First-principles data

ωB97M-V/SMD//B3LYP-D4 gives the first activated complex in the rupture of the Si-O bond of the SiO2 model cluster SiF3-OSiH3 by the combined action of H3PO4 and H3O⁺ in aqueous medium (3 further explicit waters, etchant at 1 mol/L, its parts already together, associative path; at this point: Si-O forms) a Wiberg bond index of the Si–O bond to the leaving group of 0.76, an intrinsic atomic orbital partial charge on the central silicon atom of 2.06 e, a leaving O atom charge (IAO) of -1.02 e and a Si-O WBO (bond being formed) of 0.23.
PBEsol on r2SCAN+rVV10 geometries gives the short-circuited NiSi2(111)/wz-Al0.67Sc0.33N(0001)/NiSi2(111) heterostructure with each electrode terminated by its Si plane (8 cation planes thick, ordered alloy with zigzag chains of the rarer cation, fluorite-type NiSi2 strained to fit the film, abrupt single-domain model, polarized from bottom to top, with one N vacancy in the outermost layer at the bottom interface, one per 83 Å², neutral cell) (remark: not checked against measurements) a vacancy creation energy referred to N2 at 0 K, with no correction of 2.45 eV.
transition-state theory on PBE0-D3(BJ) gives the gas-phase reaction Nb(OtBu)5 + H2O → Nb(OH)(OtBu)4 + tBuOH (remark: not checked against measurements; the saddle lies below the separated products; the reactants first form a complex; the barrier from the reactants' complex may be much higher) a common logarithm of the pseudo-unimolecular rate constant in s⁻¹ at 200 °C with the co-reactant at 100 Pa of 3.1, a common logarithm of the pseudo-unimolecular rate constant in s⁻¹ at 300 °C with the co-reactant at 100 Pa of 2.8 and a common logarithm of the pseudo-unimolecular rate constant in s⁻¹ at 400 °C with the co-reactant at 100 Pa of 2.7.
HSE06 ΔSCF on r2SCAN geometries predicts that H_i-N_i in monoclinic hafnium oxide (space group P21/c) (charge +2, atom: N with 1 H at 1.03 Å, 2 O at 1.44 to 1.45 Å and 3 Hf at 2.45 to 2.93 Å, part of the defect) (remark: such values missed their lab check) has a N 1s core-level binding energy shift relative to substitutional N on the O site in charge state -1 of 7.97 eV.
r²SCAN gives Sc/Nb co-substituted Pca2₁ ZrO2 (Sc on 6.25% of cation sites, Nb on 6.25% of cation sites) (stress-free, one quasi-random Zr28Sc2Nb2O64 cell, uniform polarization reversal through the tetragonal structure) (remark: the same calculation in r2SCAN+rVV10 missed its lab check; real films switch at far lower fields) an intrinsic switching field from the maximum slope of the energy path, forward of 9.3 MV/cm and an intrinsic coercive field from the maximum slope of the switching path, backward of 9.6 MV/cm.
rev-vdW-DF2 predicts that CH2N(ads) → CH2(ads) + N(ads) on RhAl(110) with mixed Al/Rh termination (remark: not checked against measurements) has an energy change of the surface reaction, each species adsorbed on its own of 1.01 eV.
harmonic transition-state theory on rev-vdW-DF2 gives the reaction TiI4* + Si* → TiI3* + SiI* on Si-terminated TiSi(210) (axes b < c < a) (remark: this method missed its lab check on barriers) a log₁₀(k_1/s⁻¹), forward step, per site with θ = 1 for each adsorbed reactant, T = 200 °C of 10.0, a log₁₀(k_1/s⁻¹), forward step, per site with θ = 1 for each adsorbed reactant, T = 300 °C of 10.4, a log₁₀(k_1/s⁻¹), forward step, per site with θ = 1 for each adsorbed reactant, T = 400 °C of 10.7 and a common logarithm of the rate constant of the back reaction in s⁻¹ per site, at 300 °C and unit coverages of 10.7.
r²SCAN predicts that N_C in B1 tantalum carbide (remark: not checked against measurements) has a trace of the relaxation volume tensor of -0.5 Å³, a slope of the defect formation energy versus biaxial strain in the (001) plane (tensile positive) of 16 meV/% and a strain coefficient of the formation energy for uniaxial stress along [100], tension positive of 7 meV/%.
PBE0-D3(BJ) on r2SCAN+rVV10 geometries predicts that the reaction Si-N + H2O → Si-OH + H-N of one molecule with one Si-N bond in silicon-rich hydrogenated amorphous silicon nitride (SiN:H) with 13% H (modelled as Si52N56H16) (at one 1.78 Å bond picked for a low transition state, with the attacked Si bonded to 3 N and 1 Si, and the leaving N to 3 Si at angles of 103° and 113° to the bond) (remark: not checked against measurements; the glass is a bond-switching model) has a ΔE(free molecule + empty glass → pre-reaction complex) of -0.58 eV.
r2SCAN with spin–orbit coupling predicts that yttrium rhenium boride (YReB4) (space group Pbam) (r2SCAN structure, axes c < a < b) has a product of bulk resistivity and electron mean free path for current along a, with constant mean free path of 22.4 ×10⁻¹⁶ Ω m², a product of bulk resistivity and electron mean free path for current along b, with constant mean free path of 57.9 ×10⁻¹⁶ Ω m², a product of bulk resistivity and electron mean free path for current along c, with constant mean free path of 29.3 ×10⁻¹⁶ Ω m² and a ρ×λ figure of merit (constant mean free path, from the isotropic average of the conductivity tensor) of 31.2 ×10⁻¹⁶ Ω m².
r²SCAN predicts that the recoil ejection of SiF3 from the surface of initially clean Si(100)-p(2×2) (asymmetric dimers) with 6.8 HF/nm² added (kick along the outward normal to the group SiF3 as a whole, which has 1 Si-Si bond to the surface and whose Si lies 1.17 Å below the highest atom, 1.18 nm² cell at 0 K) (remark: this method missed its lab check on differences between elements' cohesive energies) has an unrelaxed binding energy of SiF3 (cost of removal as a neutral unit, all atoms fixed) of 3.10 eV.
dielectric-dependent range-separated hybrid r2SCAN gives free-standing monolayer 2H-MoS2 a calculated band gap, E_g of 2.75 eV.
harmonic transition-state theory on rev-vdW-DF2 predicts that the decomposition of surface-bound CH3C(C)OH to surface-bound CH2C(C)OH and hydrogen adatom on Rh(211) (remark: this method missed its lab check on barriers) has a log10 of the forward rate constant in s⁻¹ at 200 °C of 9.6, a log10 of the forward rate constant in s⁻¹ at 300 °C of 10.1, a log10 of the forward rate constant in s⁻¹ at 400 °C of 10.4 and a common logarithm of the rate constant of the back reaction in s⁻¹ per site, at 300 °C and unit coverages of 7.0.
r2SCAN ΔSCF on r2SCAN+rVV10 geometries gives an N atom (bonded to N and C, and to Al of the surface) of intact adsorbed benzotriazole on clean NiAl(110) (coverage 1.08 per nm²) (remark: not checked against measurements) a core-level N 1s binding-energy shift (relative to N bonded to N and C in gaseous benzotriazole, after adding the adsorbate-free surface's work function) of -0.83 eV, an initial-state part of the N 1s shift (relative to N bonded to N and C in gaseous benzotriazole, after adding the adsorbate-free surface's work function) of 2.54 eV and a final-state (screening) part of the N 1s shift (relative to N bonded to N and C in gaseous benzotriazole, after adding the adsorbate-free surface's work function) of -3.37 eV.
r2SCAN+rVV10 gives the reaction Ru(chd)(CO)3 → C9H7O3Ru* + H* (by C-H scission; Ru(chd)(CO)3 = tricarbonyl(1,3-cyclohexadiene)ruthenium) at a full inhibitor layer of bis(dimethylamino)dimethylsilane (bound by SiMe2(NMe2)2 → SiC6H17N2* + ½ H2; 1.9 per nm²) on bare (0001) face of ruthenium (1.57 nm² cell) (remark: not checked against measurements; no path to this product was searched; the inhibitors move aside, over an unknown barrier) a ΔE_rxn (separated reactants → adsorbed products) of -2.56 eV.
PBE0-D3(BJ)//ωB97X-D3(BJ) gives the gas-phase dissociative ionization e⁻ + Zn(NiPr2) → Zn + NiPr2⁺ (rearranged) + 2 e⁻ (remark: not checked against measurements) a 0 K thermochemical limit for the reaction of 5.63 eV.